First-principles data

monoclinic PtCOI2 (space group C2/c, #15) by HSE06 hybrid DFT → calculated E_g^dir 2.62 eV, bandgap calculated with spin–orbit coupling (SOC) 2.42 eV
HfNiGe (space group F-43m) by r2SCAN+rVV10 → net magnetization 0.00 μB/atom